MoHfO4 [C2/m] was studied in r²SCAN, where its E_form equals -2.83 eV atom⁻¹. Ag4Zn7In4AsTe16 [I-4] was studied in HSEsol, where its E_form equals -0.37 eV atom⁻¹. Within optB86b-vdW, ZrTe3 [P2_1/m] is found to have an E_form of -0.72 eV atom⁻¹. Within r²SCAN, Zn5Fe2 [C2/m] is found to have an E_form of 0.03 eV atom⁻¹. Ti2TaSn [Fm-3m] was studied in r²SCAN, where its E_form equals -0.21 eV atom⁻¹. Within HSE, Sr5Ta4O15 [P-3m1] is found to have an E_form of -3.12 eV atom⁻¹. Within r²SCAN+rVV10, Na3SF [Pnma] is found to have an E_form of -1.92 eV atom⁻¹. V4Mg3YO12 [R3] (NM calculation) was studied in r²SCAN, where its E_form equals -2.82 eV atom⁻¹. ZnCdSi2P4 [I-4] was studied in r²SCAN, where its E_form equals -0.33 eV atom⁻¹. Within r²SCAN, Ni13Fe3 [Im-3m] is found to have an E_form of -0.09 eV atom⁻¹. V2Ni2SrO8 [I4_1cd] was studied in r²SCAN+U, where its E_form equals -2.29 eV atom⁻¹. ReBe35O36 [Cm] was studied in r²SCAN, where its E_form equals -2.81 eV atom⁻¹. Cu2Y3 [Cmmm] was studied in r²SCAN, where its E_form equals -0.16 eV atom⁻¹. In24Sc7SbS48 [R3] was studied in r²SCANh, where its E_form equals -1.05 eV atom⁻¹. Within r²SCAN, Sr2Ga2F10·H2O [Cmce] is found to have an E_form of -3.09 eV atom⁻¹. PbIn16As15 [I-43m] (NM calculation) was studied in r²SCAN+rVV10, where its E_form equals -0.30 eV atom⁻¹. NbRu16Bi7O48 [P-31m] was studied in r²SCAN, where its E_form equals -1.23 eV atom⁻¹. Within r²SCAN, SnBaSi3O9 [P-6c2] is found to have an E_form of -2.89 eV atom⁻¹. FeMoSi [Pnma] was studied in r²SCAN, where its E_form equals -0.30 eV atom⁻¹. Within r²SCAN, YTi5N4 [C2/m] is found to have an E_form of -1.49 eV atom⁻¹. Within r²SCAN, Zr2CdTl [Cmmm] is found to have an E_form of -0.17 eV atom⁻¹. MoSc3N4 [P-1] (NM calculation) was studied in r²SCAN, where its E_form equals -1.76 eV atom⁻¹. Within r²SCAN+rVV10, Na2MgSnTe4 [I-42m] is found to have an E_form of -0.76 eV atom⁻¹. PbS2 [I4/mcm] was studied in r²SCAN, where its E_form equals -0.40 eV atom⁻¹.